Computed values

HSE06+D3(BJ) predicts that Hf2Se4Br3Cl in P1 has a volume of 26 Å³ per atom.

DFT (r2SCAN) predicts that alpha-SrSiO3 in C2/c (under biaxial strain of -0.8% in the (100) plane) (remark: without LO-TO splitting) has a top optical phonon of 1156 cm⁻¹.

DFT (PBEsol) gives D019 Ni3In (under biaxial strain of +4.5% in the (11-20) plane) a density of states within about 0.2 eV of the Fermi level of 1.208 states/eV per atom, a spin polarisation near the Fermi level of -39.30 %, a largest spin moment on one atom of 0.206 μB, an energy relative to the unstrained cell of 42.10 meV/atom and a mean in-plane stress, positive in tension of 11.38 GPa.

LDA+U gives Cu3VO3Te in R3m a mean electronic relative permittivity of 5.656 and a long-wavelength refractive index (mean over directions) of 2.378.

RPA@r2SCAN predicts that NaTi2BiO6 in R3 has an energy of formation of -2.6 eV per atom.

MGGAC predicts that SrZrSi2O7 in C2 (under biaxial strain of +1% in the (001) plane) has a calculated smallest direct gap of 5.426 eV.

DFT (PBEsol) gives HfSnGe2O8 in Cmmm a volume of 11 Å³ per atom.

DFT (r2SCAN) gives Ga4S4TeSe in Imm2 a bulk modulus of 31 GPa.

rVV10 predicts that YHSe2 in Pmn21 has a bulk modulus of 27 GPa.

hybrid DFT (HSE06) gives CrHfAs2 in P-3m1 (under biaxial strain of +2% in the (0001) plane) a net moment of 0.0 μB per atom.

optB88-vdW gives SrHgIn2Ge in I4mm (remark: doubtful) a density of states within about 0.2 eV of the Fermi level of 0.310 states/eV per atom.

vdW-DF3-opt2 gives Pt2Ge2TeS in P21 (at 20 gigapascals) a volume of 17 Å³ per atom.